Calculated properties

Mg in place of one Rh atom 0.2 Å below the Al/Rh-terminated RhAl(110) surface, Mg relaxes off the site by r2SCAN+rVV10 on rescaled rev-vdW-DF2 geometries (remark: the same calculation in rev-vdW-DF2 missed its lab check on pure metals) → E_f(Mg_Rh) with respect to solid Mg and Rh 0.97 eV, segregation energy relative to the equivalent site 4.3 Å below the surface (negative if this site is favored) -1.93 eV
As_2O≡Ga• centre near the interface of Al2O3 on cation-terminated In0.5Ga0.5As(001), 0.5 Å into the In0.5Ga0.5As from interface 2, the lower cation-terminated (001) face of In0.5Ga0.5As against Al2O3, total charge 0, reaction: Ga• + H2 → Ga-H + H by LC-ωPBE (remark: one path at one site in one model; the released atom ends up bonded, not free; not checked against measurements) → activation energy for the reverse reaction, Ea,r 0.30 eV
wurtzite AlN with Sc on 33.3% of the cation sites, (0001) film at -2% biaxial strain, one quasi-random Al32Sc16N48 cell, single domain by r²SCAN (remark: not checked against measurements) → piezoelectric charge constant d33,f of a clamped film, perpendicular to the film plane 6.45 pm/V
ZrGa2 in No. 65, DFT-r2SCAN optimised structure, a0 < c0 < b0 by HSE06 → average carrier speed at the Fermi level 7.44 ×10⁵ m/s
β-phase Si3N4 (0001) facet with areal densities [Si-H] = 6.0 nm⁻² and [NH] = 6.0 nm⁻², reaction Si-H* + HfCl4 → Si-HfCl3* + HCl, 1.50 nm² supercell by HSE06-D3(BJ)//r2SCAN+rVV10 (remark: not checked against measurements) → energy change of reaction from isolated reactants to adsorbed products 1.08 eV, energy of the separated products relative to the separated reactants 1.30 eV, energy cost of desorbing the volatile by-product 0.22 eV
monoclinic HfO2 in P21/c, interstitial Ta, charge 0, spin 1/2, about C1 symmetry, nucleus: Hf with 7 O at 2.07 to 2.30 Å and 1 Ta at 2.60 Å, 2.6 Å from the atom with the most spin by HSE06 (remark: hardly checked against measurements for such a metal; the orbital term is left out, and may be large; the isotropic part lacks core polarization) → isotropic hyperfine coupling constant of ¹⁷⁷Hf -8.32 MHz, ¹⁷⁷Hf anisotropic hyperfine parameter b (A∥ = a + 2b) 3.72 MHz
amorphous SiOCN containing 11 atomic percent hydrogen (modeled as Si40O40N18C10H14), one NH3 molecule by transition-state theory on r2SCAN on r2SCAN+rVV10 geometries (remark: not checked against measurements; the glass is a bond-switching model; uncertain by an order of magnitude or more; a real film may be far more permeable) → 5-cell median of log₁₀ permeability at 200 °C in the dilute limit, with permeability in mol·m/(m²·s·Pa) -23.8, 5-cell median of log₁₀ permeability at 400 °C in the dilute limit, with permeability in mol·m/(m²·s·Pa) -21.3
first saddle point on the pathway for aqueous-phase Si–N cleavage by H3PO4 in a Si(NHSiH3)2(OH)–NHSiH3 cluster representing silicon nitride, 3 further explicit waters, etchant at 1 mol/L, associative path; at this point: Si-O forms by B3LYP-D4/C-PCM (remark: the vibrations don't confirm a saddle) → Si-N bond distance (bond to the leaving group) 1.696 angstrom, magnitude of the imaginary frequency ν‡ 16 cm⁻¹, interatomic distance r(Si-O) for the developing bond 2.602 angstrom, angle between the forming bond and the leaving-group bond 77 °